First-principles data

At the BEEF-vdW level, orthorhombic Pt1 Ta1 (Cmcm) (biaxially strained by -1.5% in the (010) plane) shows an average volume per atom of 16.7 Å3/atom.
According to HISS, tetragonal Pt8 Ta1 (I4/mmm) has a theoretical electronic band gap of 0.00 eV.
According to PET-OMat-S (machine-learned potential), Ba4Tl3InP4 (Cm) has a lowest zone-center optical phonon frequency (negative if imaginary) of 39.22 cm^-1.
According to LDA, orthorhombic Hf1 Pd1 Sb3 Ta1 (I2$_1$2$_1$2$_1$) has a DOS within ~0.4 eV of E$_F$ of 0.572 states/eV per atom.
According to EV93, trigonal As2 Ca2 Sr1 (P-3m1) has a reciprocal of the direction-averaged inverse hole effective mass of 0.666 m_0.
At the PBEsol level, In2Al3P5 (Imm2) (remark: without LO-TO splitting) shows a highest-frequency Γ mode without LO–TO splitting of 437 cm^-1.
According to r2SCAN, ZrSbSe (Immm) (remark: without LO-TO splitting) has a highest-frequency Γ mode without LO–TO splitting of 243 cm^-1.
At the r2SCAN level, tetragonal Ga2 In1 Sb3 (I-4m2) shows a lowest zone-center optical phonon frequency (negative if imaginary) of 45.74 cm^-1, an average κ$_L$ at 300 K of 14.78 W/(m·K), a κ$_{lat}$ ⊥ c at 300 K of 16.19 W/(m·K), a κ$_L$,c(300 K) of 11.95 W/(m·K) and a direction-averaged lattice contribution to the thermal conductivity at 300 K with every element isotopically pure of 14.96 W/(m·K).
At the LDA level, orthorhombic Al5 As4 N1 (Imm2) (lattice fixed to that of Ga$_5$NAs$_4$) shows a DOS within ~0.2 eV of E$_F$ of 0.015 states/eV per atom.
According to PBEsol, orthorhombic Hf1 Ti1 Zr2 (Cmmm) has a formation energy from the elements of 0.08 eV per atom.
According to HSE06, NaSc2NbO6 (R3) has an electron effective mass of 2.41 m_0.
At the LDA level, cubic Heusler Mn$_3$Ga (remark: not the ground state; doubtful) shows an average volume per atom of 11.0 Å3/atom.
At the HISS level, trigonal Cl6 Cs1 Sr1 Tl1 (P312) shows a theoretical smallest direct gap of 4.343 eV.
According to LC-ωPBE, tetragonal Ag1 As1 Sc2 Se2 (I-4m2) has a theoretical smallest direct gap of 7.260 eV.
According to PET-OMat-S (machine-learned potential), orthorhombic C4 Hf1 Ti3 (Cmmm) has a B$_0$ of 243 GPa.
According to r2SCAN+SOC, orthorhombic Ge1 Si1 Ta2 Zr2 (Imma) ((001)-plane biaxial strain: +2%, cell clamped out of plane) has a DOS within ~0.4 eV of E$_F$ of 0.439 states/eV per atom, an elastic strain energy of 17.69 meV/atom and an average in-plane stress (tensile positive) of 7.286 GPa.
At the PET-OMAD-S (machine-learned potential) level, trigonal C3 Nb4 Zr2 (P-3m1) (remark: without LO-TO splitting) shows a highest-frequency Γ mode without LO–TO splitting of 613 cm^-1.
At the HSE06 level, orthorhombic As2 Be3 P1 Rb1 Zn1 (Pmm2) shows a theoretical electronic band gap of 1.10 eV.
According to SevenNet-l3i5 (machine-learned potential), HfZrTaNbGe2 (C2/c) has a formation energy from the elements of -0.62 eV per atom.
At the PBEsol level, trigonal C6 Si3 Ta1 Ti2 (P3m1) shows a Voigt–Reuss–Hill shear modulus of 72.36 GPa, a polycrystalline Young's modulus (Hill) of 193.4 GPa, an elastic stiffness c11 of 348.4 GPa, an elastic stiffness c12 of 123.8 GPa, an elastic stiffness c13 of 112.7 GPa and an elastic stiffness c33 of 374.9 GPa.
At the PBEsol level, tetragonal Ge1 S4 Sn1 (P-42c) shows an average volume per atom of 24.8 Å3/atom.
At the PBEsol level, ReB2-type RuB$_2$ (uniaxial [0001] strain of +2%, laterally clamped) (remark: without LO-TO splitting) shows a highest-frequency Γ mode without LO–TO splitting of 673 cm^-1.
According to WC, trigonal Pb1 S3 Sr2 (P-3m1) has a reciprocal of the direction-averaged inverse hole effective mass of 0.438 m_0.
According to HSE06, MAX-phase Ta$_2$GaC (biaxially strained by +2.4% in the (0001) plane) has a lowest zone-center optical phonon frequency (negative if imaginary) of 65.17 cm^-1.